{"formula": "Y2MgNSe2F", "sg": "P-1", "case": "(-122) surface", "xc": "r2SCAN", "surface formation energy [J/m2]": 0.61}
{"formula": "tetragonal W₇Ge₂", "sg": "I4/mmm", "xc": "r2SCAN", "average volume per atom [Å³ per atom]": 15.6}
{"formula": "hexagonal BeGeO₃", "sg": "P6₃cm", "xc": "r2SCAN", "splitting between the lowest and next conduction bands at the conduction band minimum [eV]": 0.87, "smallest separation ΔE_min to the next band for near-edge hole states [eV]": 0.00, "minimum eigenvalue of the hole effective-mass tensor [m0]": 3.75, "hole effective mass in the heaviest direction [m0]": 6.27, "magnitude of the exchange splitting of the valence band edge [eV]": 0.00, "splitting between the top two valence bands at the VBM [eV]": 0.12}
{"formula": "monoclinic Cs₂₀Ag₂Cu₈GeNb₈MoTe₄₀", "sg": "C2", "xc": "r2SCAN", "bandgap calculated with spin–orbit coupling (SOC) [eV]": 0.51}
{"formula": "orthorhombic RhPdP", "sg": "Pnma", "xc": "r2SCAN", "B0 [GPa]": 189}
{"formula": "B-type dysprosium sesquioxide", "expt.": "Dy2O3 (Ia-3): formation enthalpy = -1863.6 kJ/mol", "xc": "r2SCAN", "enthalpy of formation [eV per atom]": -3.88}
{"formula": "rhombohedral lanthanum aluminium oxide", "xc": "r2SCAN", "Wulff-shape surface energy Σγ_hkl A_hkl/ΣA_hkl [J/m2]": 1.55, "fractional area of the dominant set of symmetry-equivalent faces on the Wulff polyhedron [%]": 26, "ECS flatness": 1, "elongation of the equilibrium morphology": 1, "sphericity Ψ of the equilibrium particle shape": 0.97, "formation energy of a 5-nanometer particle [eV per atom]": -3.486}
{"formula": "tetragonal LiBaMgGaSiN₄", "sg": "I-4", "xc": "r²SCAN+rVV10", "B0 [GPa]": 127}
{"formula": "Cu2SiO3", "sg": "Cmc21", "xc": "B3LYP", "average volume per atom [Å³ per atom]": 13.4}
{"formula": "monoclinic KCuU₂V₂O₁₂", "sg": "Pc", "xc": "r2SCAN", "average volume per atom [Å³ per atom]": 16.9}
{"formula": "KBe4P3", "sg": "R-3m", "case": "(10-14) surface", "xc": "r2SCAN", "VBM depth below vacuum [eV]": 3.76}
{"formula": "orthorhombic Sr₂Nb₂SiO₇", "sg": "Pmc2₁", "xc": "HSE06", "calculated smallest valence-to-conduction band separation at the same k-point [eV]": 1.82}